At the PBEsol + Landauer transport level, Ti substituting for Ni at the Σ9 (221)[1-10] symmetric tilt grain boundary in CsCl-type NiAl (4.06 solute atoms per nm²) (remark: the same calculation in r2SCAN missed its lab check on pure metals' clean boundaries; a lower structure may exist; may not be converged) shows a specific resistance added to the clean boundary's of 0.070 fΩ m², a specific resistance of 1.13 fΩ m², a mean electron reflection probability of 54.7 % and a Landauer conductance per area of 0.4828 ×10¹⁵ S/m².